First-principles data

formula, space group, case, functional, remark, result
AgZn2AlO4, I-42m, -, DFT-PBEsol, without LO-TO splitting, highest Γ-point phonon frequency 722 cm^-1
LiLa2NbO6, P21/c, +1% biaxial strain in the (001) plane, DFT-r2SCAN, -, static dielectric constant ε_0 36.3
tetragonal InAgAu2, P4/mmm, -, SCAN+rVV10, -, average DOS within approximately ±0.2 eV of the Fermi level 0.255 states/eV per atom; average band velocity magnitude at E_F 12.52 10⁵ m/s
K2CaH3F, Immm, -, DFT-HSE06, without LO-TO splitting, highest Γ-point phonon frequency 1250 cm^-1